HSE06 run on beta-silicon carbide, Cl atom occupying a C lattice site (ClC), charge state +1 (remark: from a small supercell, whose images affect the defect strongly) finished: separation between the chlorine atom and each of its 4 nearest silicon atoms = 2.32 Å, Cl–Si bond-stretching force constant (4 nearest Si neighbours) = 1.3 eV/Å²